[r2SCAN on HSE06 geometries] wurtzite aluminum nitride (P6₃mc), nearest-neighbor Li_Al–Ga_Al pair, charge +1, spin 3/2, about Cs symmetry, nucleus: Al with 4 N at 1.87 to 1.89 Å, 1.89 Å from the atom with the most spin, mean of 2 alike (remark: the isotropic part lacks core polarization): ²⁷Al isotropic hyperfine coupling constant = -8.52 MHz, b(²⁷Al) = (A_∥ − A_iso)/2 = 0.33 MHz
[DD-PBE0 on HSE06 geometries] α-Al2O3 (R-3c), Ta on Al's site, charge -3, spin 1/2, about C1 symmetry, nucleus: Al with 5 O at 1.82 to 2.10 Å, 2.52 Å from the atom with the most spin (remark: this charge is never the stable one; the isotropic part lacks core polarization): ²⁷Al isotropic hyperfine coupling constant = 68.6 MHz, b(²⁷Al) = (A_∥ − A_iso)/2 = 5.40 MHz